Computed values

Q: What does DD-PBE0 on HSE06 geometries give for W$_{Al}$ in wurtzite aluminum nitride [P6$_{3}$mc, No. 186] (charge +2, spin 1/2, about Cs symmetry, nucleus: Al with 4 N at 1.87 to 1.96 Å, 3.23 Å from the atom with the most spin)?
A: The quadrupole coupling eQVzz/h of ²⁷Al is 6.27 MHz and the net spin on the atom (in its Voronoi cell) is 0.013 electrons.

Task: estimate the PBEsol on HSE06 geometries result for the (H$_{i}$ + Zr$_{Al}$) complex in corundum (aluminum oxide) (charge -2, spin 1, about C3 symmetry, nucleus: Al with 1 H at 1.61 Å and 6 O at 1.88 to 2.15 Å, 3.4 Å from the atom with the most spin) (remark: not a gapped ground state in this method).
Answer: quadrupole coupling eQVzz/h of ²⁷Al -1.34 MHz and net spin on the atom (in its Voronoi cell) -0.001 electrons

Task: estimate the PBEsol on HSE06 geometries result for the (W$_{Hf}$ + Al$_{Hf}$) complex in monoclinic hafnia [P2$_{1}$/c, No. 14] (charge -2, spin 3/2, about C1 symmetry, nucleus: Al with 6 O at 1.86 to 2.18 Å, part of the defect, 3.79 Å from the atom with the most spin).
Answer: quadrupole coupling eQVzz/h of ²⁷Al 3.44 MHz and net spin on the atom (in its Voronoi cell) 0.006 electrons

Task: estimate the HSE06 result for the (W$_{Hf}$ + Al$_{Zr}$) complex in ordered Hf$_{0.5}$Zr$_{0.5}$O$_{2}$ [Pc, No. 7] (polar orthorhombic phase, Hf and Zr in alternate (001) planes, charge -3, spin 1, about C1 symmetry, nucleus: Al with 6 O at 1.83 to 2.09 Å, part of the defect, 3.66 Å from the atom with the most spin).
Answer: quadrupole coupling eQVzz/h of ²⁷Al -6.55 MHz, field-gradient asymmetry η 0.39, net spin on the atom (in its Voronoi cell) 0.007 electrons, net s spin on the atom (in its PAW sphere) 0.003 electrons, net p spin on the atom (in its PAW sphere) 0.003 electrons and net d spin on the atom (in its PAW sphere) 0.001 electrons